| formula | space group | system | theory | remark | result |
|---|---|---|---|---|---|
| Al3PAsSb | P1 | neutral P vacancy (site 1 of 2), 48-atom cell | TPSS | - | total spin moment per cell 1 μ_B; maximum local spin moment 0.122 μ_B |
| WMo2VTe8 | P-6m2 | neutral H interstitial, 36-atom cell | LDA | doubtful: the moment doesn't fit the electron count, so bands are partly filled on this k-mesh | total spin moment per cell 1.636 μ_B; maximum local spin moment 0.502 μ_B |
| Bi1 Cd1 Cl6 K1 | P312 | neutral interstitial chlorine (Cl_i), calculated in a cell of 27 atoms | r²SCAN+D3(BJ) | - | total spin moment per cell 1 μ_B; maximum local spin moment 0.487 μ_B |
| VSnSe4 | - | S substituting for Se (next to 2 Sn and 1 V) in a sheet, 4.17% S | mBEEF | - | total spin moment per cell 6.225 μ_B |
| As1 B6 P3 Sb2 | Cm | selenium at the antimony position (Se_Sb) (site 2 of 2), 1 in every 12 substituted | MVS | doubtful: the moment doesn't fit the electron count, so bands are partly filled on this k-mesh | total spin moment per cell 0.525 μ_B; maximum local spin moment 0.161 μ_B |
| NbVO5 | Pmn21 | Mo substituting for Nb, 25% Mo | LDA | - | total spin moment per cell 0.999 μ_B; maximum local spin moment 0.715 μ_B |
| Ta2O5 | Cmmm | Na substituting for Ta, 1 in 8 | PBEsol | doubtful | total spin moment per cell 0.444 μ_B; maximum local spin moment 0.555 μ_B |
| Cr5 Mg1 Se8 | I-4m2 | molybdenum at the chromium position (Mo_Cr) (4-fold site), 1 in every 10 substituted | SOGGA | - | total spin moment per cell 31.97 μ_B; maximum local spin moment 3.590 μ_B |
| Au1 K1 Se2 | P4/mbm | neutral gold monovacancy (V_Au), calculated in a cell of 32 atoms | LAK | doubtful | total spin moment per cell 0.333 μ_B; maximum local spin moment 0.029 μ_B |
| Na1 O6 Ru1 Sr2 | P2_1/c | neutral ruthenium on the sodium site (Ru_Na), calculated in a cell of 40 atoms | PBEsol | doubtful: the moment doesn't fit the electron count, so bands are partly filled on this k-mesh | total spin moment per cell 10.78 μ_B; maximum local spin moment 1.500 μ_B |
| Be1 Cu2 S4 Si1 | I-42m | lead at the copper position (Pb_Cu), 1 in every 10 substituted | optB86b-vdW | doubtful | total spin moment per cell 0.156 μ_B; maximum local spin moment 0.026 μ_B |
| Al3 As6 Ga1 In2 | P3m1 | neutral aluminum monovacancy (V_Al) (site 1 of 3), calculated in a cell of 36 atoms | r2SCAN | doubtful | total spin moment per cell 0.333 μ_B; maximum local spin moment 0.033 μ_B |
| Ca2MgRuO6 | C2/m | neutral Mg-on-Ru antisite, 40-atom cell | HSE12 | - | total spin moment per cell 2 μ_B; maximum local spin moment 0.868 μ_B |
| Bi1 Hf2 Na1 O6 | R3 | neutral hydrogen interstitial defect (H_i), calculated in a cell of 40 atoms | HLE17 | - | total spin moment per cell 1 μ_B; maximum local spin moment 0.451 μ_B |
| Al2 As3 B1 | I-4m2 | neutral aluminum monovacancy (V_Al), calculated in a cell of 30 atoms | LAK | - | total spin moment per cell 1 μ_B; maximum local spin moment 0.170 μ_B |
| α-TeO2 | P41212 | Ir substituting for Te, 12.5% Ir | r2SCAN | - | total spin moment per cell 1 μ_B; maximum local spin moment 0.497 μ_B |